r²SCAN run on LiLuSiCO6 (R3) finished: static εr = 9.7
GGA-PBEsol run on Bi1 O1 Te1 (I4/mmm) finished: compression modulus = 70 GPa
GGA-PBEsol run on Hf1 Sn1 Ti1 W1 (P4mm) finished: frequency of the lowest Γ-point optical mode (negative values denote imaginary frequencies) = 122.8 cm-1, ab-plane electron-phonon resistivity at 300 K = 34.66 μΩ-cm, c-axis electron-phonon resistivity at 300 K = 29.97 μΩ-cm, dimensionless electron–phonon coupling λel-ph = 0.358, mean free path le of conduction electrons at 300 K = 6.099 nm
PET-OMAD-S (machine-learned potential) run on Al1 Be1 Ga1 Se4 (I-4), +0.8% (001) biaxial strain finished: V/N = 22.1 Å³/atom
GGA-PBEsol run on Na1 O1 (P6_3/mmc) finished: frequency of the lowest Γ-point optical mode (negative values denote imaginary frequencies) = 99.78 cm-1, orientationally averaged electronic relative permittivity εr,∞ = 2.704, zero-frequency electronic refractive index (directional average) = 1.644, birefringence (ne − no) = 0.172
PET-OMat-S (machine-learned potential) run on Cd4ZnS4Se (R3m) finished: frequency of the lowest Γ-point optical mode (negative values denote imaginary frequencies) = 29.43 cm-1
LDA run on Al1 Na1 S1 Se1 (C2) (remark: doubtful: it relaxed to a cell whose proportions differ from the given one's by over 8%) finished: longitudinal sound speed in the polycrystalline material = 3.856 km s⁻¹, speed of sound (shear waves, polycrystal) = 2.176 km s⁻¹, Debye temperature from elastic constants = 259.6 K
r²SCAN run on AuIrS2 (R-3m) finished: V/N = 19.3 Å³/atom